Simulation summary

Within PET-OMat-S (machine-learned potential), a Fe-on-Ti substitution (Fe_Ti) in L12 TiPd3 (site fraction 1/8) is found to have a substitution energy of 2.1 eV.
Within PET-OMat-S (machine-learned potential), a Co-on-Pd substitution (Co_Pd) (site 1 of 4) in MnPd9Ag2 [P4/mmm, #123] (site fraction 1/18) is found to have a substitution energy of 0.4 eV.
Within DFT (LDA), a Mg-on-Ag substitution (Mg_Ag) in Y5Rh2Ag [Fmmm, #69] (site fraction 1/4) (remark: doubtful: it includes the strain energy of another functional's geometry) is found to have a substitution energy of 0.8 eV.
A Cl-on-F substitution (Cl_F) in elpasolite Rb2NaTiF6 (site fraction 1/24) was studied in DFT (r2SCAN) (remark: doubtful: the cells may differ in a second way, such as a distortion that only some of them made, so their differences needn't come from the stated change), where its substitution energy equals 1.8 eV.
A Si-on-Ga substitution (Si_Ga) in Ta10Ga6C [P-31m, #162] (site fraction 1/12) was studied in DFT-PBEsol, where its substitution energy equals -1.0 eV.
Within DFT (r2SCAN), a Bi-on-As substitution (Bi_As) (site 2 of 3) in Ga4AlP2As3 [Imm2, #44] (site fraction 1/15) is found to have a substitution energy of 1.7 eV.
Within hybrid DFT (HSE06), Mn substituting for Sn in 4H-SnS2 [P63mc] (1 in 18) (remark: doubtful: it includes the strain energy of another functional's geometry) is found to have a substitution energy of -0.1 eV.
Within PET-OMAD-S (machine-learned potential), a Mg-on-Au substitution (Mg_Au) in CuPd6AuSn4 [P-3m1, #164] (site fraction 1/4) is found to have a substitution energy of -1.0 eV.
An Ir-on-Sr substitution (Ir_Sr) (10-fold site) in palmierite-type strontium orthovanadate (site fraction 1/6) was studied in DFT (LDA) (remark: doubtful: it includes the strain energy of another functional's geometry), where its substitution energy equals 11.2 eV.
Within r2SCAN+rVV10, a Pb-on-Sb substitution (Pb_Sb) in Pd6SiSb2 [P31m, #157] (site fraction 1/12) is found to have a substitution energy of 0.2 eV.
A Mg-on-Ag substitution (Mg_Ag) (site 4 of 5) in Ag5CuAl4 [Pm, #6] (site fraction 1/20) was studied in DFT-PBEsol, where its substitution energy equals 0.1 eV.
A C-on-B substitution (C_B) in Pd2B [Pnnm, #58] (site fraction 1/8) was studied in PET-MAD-S 1.6 (machine-learned potential), where its substitution energy equals 2.0 eV.